3C-SiC in F-43m, Al on Si's site, charge -1, no free-carrier scattering, 1e20 defects/cm³
functional: HSE06 (partly with r2SCAN force constants) + T-matrix and Boltzmann transport
remark: the same calculation in r2SCAN missed its lab check on dopants that give free carriers; the defect's scattering is probably a little low
mean phonon-defect scattering rate from the force-constant change alone (2 THz): 0.012 ns⁻¹
mean phonon-defect scattering rate from the force-constant change alone (3 THz): 0.060 ns⁻¹
mean phonon-defect scattering rate from the force-constant change alone (4 THz): 0.22 ns⁻¹
mean phonon-defect scattering rate from the force-constant change alone (6 THz): 2.1 ns⁻¹
mean phonon-defect scattering rate from the force-constant change alone (8 THz): 17 ns⁻¹
mean phonon-defect scattering rate from the force-constant change alone (12 THz): 23 ns⁻¹